Calculated properties

crystal; space group; system; functional; plasma energy of the free electrons [eV]
TaCo4Ga3; I4/mmm; -; r2SCAN, from the optical spectrum; 3.59
CMn6NZn2; P4/mmm; wavelength: 633, thickness: 10; r2SCAN, from the optical spectrum; 3.14
Ca3InMg2; P-3m1; -; r2SCAN, from the optical spectrum; 3.90
GdFeO3-type bismuth manganese trioxide; -; -; r2SCAN, from the optical spectrum; 2.65
PSbTi2; P63/mmc; wavelength: 555, thickness: 200; PBEsol, from the optical spectrum; 2.31
Ho5Te4Tl; I4/m; -; r2SCAN, from the optical spectrum; 3.57
Bi2CaLa2; I4/mmm; -; r2SCAN, from the optical spectrum; 1.98
InSSc2; R-3m; -; r2SCAN+rVV10, from the optical spectrum; 3.79
ORuZr6; P-1; -; r2SCAN, from the optical spectrum; 2.46
Pr4Se3Si; I4/mmm; -; r2SCAN+rVV10, from the optical spectrum; 4.12
B2CaNiRu; C2/c; -; r2SCAN, from the optical spectrum; 3.38
Al4CoGe2Nd2; I4/mmm; -; r2SCAN, from the optical spectrum; 3.09
Al2La3Li; P-3m1; -; r2SCAN, from the optical spectrum; 1.97
diplatinum silicide; I4/mmm; -; r2SCAN, from the optical spectrum; 7.42
Ga11S16; P-4m2; -; r2SCAN, from the optical spectrum; 2.33
Ag15Na2Sr2; R-3m; -; r2SCAN, from the optical spectrum; 5.73